Relaxed structures from a DFT study of these cases:
- bis(ethylcyclopentadienyl)ruthenium adsorbed on a full inhibitor layer of butanethiol (bound by BuSH + OH* → C4H9S* + H2O; 5.5 per nm²) on hydroxylated wurtzite ZnO(0001), with 5.6 bridging OH per nm²
- the reaction [C4H9S]* + Ru(EtCp)2 → EtCp* + [C4H9S]Ru(EtCp) (Ru(EtCp)2 = bis(ethylcyclopentadienyl)ruthenium) at a full inhibitor layer of butanethiol (bound by BuSH + OH* → C4H9S* + H2O; 5.5 per nm²) on hydroxylated wurtzite ZnO(0001), with 5.6 bridging OH per nm²
- the reaction Ru(EtCp)2 → Ru(EtCp)* + EtCp* (Ru(EtCp)2 = bis(ethylcyclopentadienyl)ruthenium) at a full inhibitor layer of butanethiol (bound by BuSH + OH* → C4H9S* + H2O; 5.5 per nm²) on hydroxylated wurtzite ZnO(0001), with 5.6 bridging OH per nm²
- bis(ethylcyclopentadienyl)ruthenium adsorbed on a full inhibitor layer of butanethiol (bound by BuSH + OH* → C4H9S* + H2O; 5.5 per nm²), less one molecule per cell, on hydroxylated wurtzite ZnO(0001), with 5.6 bridging OH per nm²
- the reaction O-H* + Ru(EtCp)2 → O-Ru(EtCp)* + EtCpH (Ru(EtCp)2 = bis(ethylcyclopentadienyl)ruthenium) at a full inhibitor layer of butanethiol (bound by BuSH + OH* → C4H9S* + H2O; 5.5 per nm²), less one molecule per cell, on hydroxylated wurtzite ZnO(0001), with 5.6 bridging OH per nm²
- the reaction [C4H9S]* + Ru(EtCp)2 → EtCp* + [C4H9S]Ru(EtCp) (Ru(EtCp)2 = bis(ethylcyclopentadienyl)ruthenium) at a full inhibitor layer of butanethiol (bound by BuSH + OH* → C4H9S* + H2O; 5.5 per nm²), less one molecule per cell, on hydroxylated wurtzite ZnO(0001), with 5.6 bridging OH per nm²

They can include metastable forms and reference structures, such as a clean host or a free molecule. Learned potentials proposed many of the starting structures, and made any amorphous part.

A slab (C42H90O65RuS7Zn64), relaxed in r2SCAN+rVV10 with the first 72 atoms held:
269
Lattice="12.9027 0 0 -6.4513 11.174 0 0 0 35" pbc="T T F"
H -0.041 1.796 6
H 6.411 1.796 6
H -1.653 4.59 6
H 4.798 4.59 6
H -3.266 7.383 6
H 3.185 7.383 6
H -4.879 10.177 6
H 1.572 10.177 6
O -0.044 1.796 6.964
O 3.194 1.811 6.997
O 6.407 1.796 6.964
O 9.645 1.811 6.997
O -1.657 4.589 6.964
O 1.581 4.605 6.997
O 4.794 4.589 6.964
O 8.033 4.605 6.997
O -3.27 7.383 6.964
O -0.032 7.398 6.997
O 3.182 7.383 6.964
O 6.42 7.398 6.997
O -4.883 10.176 6.964
O -1.644 10.192 6.997
O 1.569 10.176 6.964
O 4.807 10.192 6.997
Zn 4.696 0.817 7.592
Zn 11.148 0.817 7.592
Zn 1.662 0.919 7.625
Zn 8.113 0.919 7.625
Zn 3.084 3.61 7.592
Zn 9.535 3.61 7.592
Zn 0.049 3.712 7.625
Zn 6.5 3.712 7.625
Zn 1.471 6.404 7.592
Zn 7.922 6.404 7.592
Zn -1.564 6.506 7.625
Zn 4.887 6.506 7.625
Zn -0.142 9.197 7.592
Zn 6.309 9.197 7.592
Zn -3.177 9.299 7.625
Zn 3.275 9.299 7.625
O 1.54 0.836 9.559
O 7.991 0.836 9.559
O 4.808 0.884 9.586
O 11.26 0.884 9.586
O -0.073 3.629 9.559
O 6.379 3.629 9.559
O 3.196 3.677 9.586
O 9.647 3.677 9.586
O -1.686 6.423 9.559
O 4.766 6.423 9.559
O 1.583 6.471 9.586
O 8.034 6.471 9.586
O -3.298 9.216 9.559
O 3.153 9.216 9.559
O -0.03 9.264 9.586
O 6.421 9.264 9.586
Zn 3.163 1.796 10.166
Zn 9.615 1.796 10.166
Zn 1.551 4.59 10.166
Zn 8.002 4.59 10.166
Zn -0.062 7.383 10.166
Zn 6.389 7.383 10.166
Zn -1.675 10.177 10.166
Zn 4.776 10.177 10.166
Zn -0.034 1.787 10.272
Zn 6.417 1.787 10.272
Zn -1.647 4.58 10.272
Zn 4.804 4.58 10.272
Zn -3.26 7.374 10.272
Zn 3.191 7.374 10.272
Zn -4.873 10.168 10.272
Zn 1.578 10.168 10.272
O 1.521 4.519 12.129
O 8.038 4.604 12.148
O -0.033 7.394 12.134
O 6.374 7.374 12.139
O 4.78 10.124 12.133
O -0.049 1.785 12.238
O 3.136 1.775 12.159
O 6.403 1.779 12.233
O 9.638 1.817 12.168
O -1.655 4.583 12.224
O 4.792 4.624 12.202
O -3.27 7.362 12.199
O 3.155 7.37 12.194
O -4.893 10.184 12.222
O -1.677 10.178 12.206
O 1.58 10.213 12.273
Zn 1.553 6.38 12.745
Zn 11.231 0.803 12.777
Zn 4.741 0.896 12.803
Zn 3.165 3.658 12.756
Zn 6.423 3.691 12.754
Zn -1.633 6.458 12.801
Zn 7.975 6.47 12.822
Zn -3.314 9.206 12.814
Zn -0.051 9.224 12.756
Zn 3.219 9.204 12.842
Zn 6.391 9.214 12.844
Zn 1.553 0.856 12.915
Zn 8.059 0.937 12.865
Zn -0.061 3.648 12.907
Zn 9.621 3.673 12.854
Zn 4.781 6.494 12.872
O 11.206 0.651 14.714
O 3.281 3.676 14.698
O 6.435 3.675 14.688
O 1.545 6.251 14.661
O -1.553 6.542 14.728
O 4.718 0.878 14.837
O 4.667 6.536 14.817
O 7.977 6.537 14.767
O 3.122 9.148 14.815
O -3.27 9.151 14.787
O 6.424 9.191 14.782
O -0.033 9.261 14.84
O 1.538 0.837 14.902
O 8.085 0.956 14.91
O -0.131 3.654 14.886
O 9.601 3.693 14.854
Zn -1.712 10.163 15.075
Zn 1.609 10.234 15.085
Zn 4.826 4.649 15.308
Zn 6.383 1.841 15.394
Zn 7.994 4.676 15.407
Zn 0.062 7.342 15.41
Zn -0.116 1.737 15.491
Zn 9.821 1.849 15.521
Zn 3.147 1.877 15.549
Zn 1.601 4.462 15.503
Zn -1.676 4.701 15.524
Zn -3.256 7.307 15.493
Zn 4.804 10.048 15.546
Zn 3.026 7.299 15.598
Zn -4.915 10.12 15.555
Zn 6.306 7.386 15.661
S 6.372 5.271 17.088
O 5.908 2.211 17.23
H 8.689 0.387 17.316
S 11.393 1.658 17.323
S 2.029 2.933 17.342
S -2.95 5.755 17.269
S 1.383 6.789 17.302
H 6.198 3.129 17.385
S 4.639 8.623 17.402
S -4.505 9.312 17.628
H -2.391 10.93 17.557
H -0.224 9.369 18.023
H 8.116 2.882 18.196
H -0.688 3.762 18.174
H 3.338 4.789 18.177
C 8.591 0.692 18.35
H -1.765 7.517 18.408
H 4.137 3.229 18.455
C 3.183 3.758 18.508
C -1.804 10.908 18.463
H 2.165 0.348 18.576
C -1.354 2.988 18.568
H 10.551 3.41 18.693
C -2.095 6.519 18.701
C -0.65 10.089 18.711
H -5.916 10.941 18.727
Ru 6.347 0.929 18.796
C 8.261 2.005 18.816
C 6.387 5.89 18.797
H 7.012 6.785 18.793
H 1.848 8.62 18.794
C -4.874 10.644 18.836
H -1.216 5.91 18.907
C 1.798 7.537 18.916
H 5.358 6.197 18.981
H 6.368 8.815 19.008
H 2.819 7.191 19.075
C 5.316 9.081 19.06
H 5.235 10.168 19.126
C 9.193 0 19.438
H 3.118 10.171 19.361
C 4.429 0.535 19.618
H 7.886 4.603 19.607
H -3.9 7.18 19.641
H 3.658 1.275 19.747
H 0.22 2.162 19.76
H 6.262 3.979 19.787
C 6.859 4.895 19.835
C -0.829 2.445 19.884
C 2.615 3.725 19.917
C -3.015 6.594 19.909
H 1.705 4.331 19.963
H 0.686 6.081 20.043
H -0.033 7.677 20.02
H 11.517 1.539 20.139
C 0.916 7.15 20.087
C -0.198 10.355 20.054
C 8.536 2.014 20.212
H 2.301 2.706 20.16
H 9.551 5.584 20.163
H 4.575 7.37 20.173
C 4.66 8.453 20.282
H -3.515 9.919 20.333
C -4.575 10.173 20.251
H 3.643 8.818 20.405
H -5.119 9.245 20.44
H 0.663 9.92 20.535
C 5.432 0.205 20.601
C 9.134 0.789 20.583
H -0.493 4.401 20.73
H 3.924 5.23 20.688
H 4.539 3.598 20.843
H 8.319 2.835 20.876
C 3.632 4.205 20.941
H -1.959 8.21 20.861
C -0.981 3.459 21.011
H 2.049 0.958 21.12
H -2.046 3.695 21.128
C -2.321 7.208 21.118
H 0.446 0.287 21.214
C 6.778 5.526 21.222
H 7.424 6.407 21.238
C 1.505 0.028 21.312
H -1.439 6.608 21.347
H 5.763 5.897 21.382
C 1.598 7.457 21.42
H 1.893 8.511 21.443
H 2.533 6.892 21.471
H 6.423 8.292 21.502
C 5.434 8.75 21.564
H 5.602 9.827 21.642
H 10.621 0.181 21.986
C 9.542 0.382 21.968
C 5.512 0.773 21.988
H 6.277 1.551 22.021
H 4.56 1.263 22.217
H 0.661 2.763 22.24
H -4.082 7.896 22.189
H 2.623 10.597 22.229
C -0.408 2.962 22.331
H 8.195 4.293 22.322
H 6.531 3.709 22.385
C 3.145 4.146 22.38
C 7.151 4.61 22.377
C -3.193 7.286 22.362
H 2.229 4.724 22.518
H -0.889 2.03 22.639
H 2.93 3.116 22.678
H 0.391 6.13 22.652
H -3.522 6.293 22.678
C 0.76 7.16 22.655
H -0.107 7.82 22.716
C -4.653 10.746 22.733
H 9.694 2.36 22.847
H 4.552 7.175 22.779
C 4.738 8.252 22.824
H -3.597 10.491 22.852
H 0.359 10.455 22.885
H 3.774 8.743 22.969
H -5.234 9.858 22.995
H -1.358 10.075 23.011
C -0.63 10.889 23.044
C 9.217 1.4 23.053
H 8.143 1.576 23.126
H -0.547 3.69 23.135
H 3.897 4.538 23.069
H -2.647 7.734 23.197
H 7.015 5.117 23.334
H 1.557 0.353 23.459
H 1.351 7.298 23.563
H 5.347 8.445 23.709
H 5.805 0.147 24.046
H 9.568 1.056 24.028
